Calculated properties

- tetragonal hafnium dioxide(100) slab, 5.3 Å film: rSCAN (remark: doubtful: it includes the strain energy of another functional's geometry) E_surf 2.02 J/m²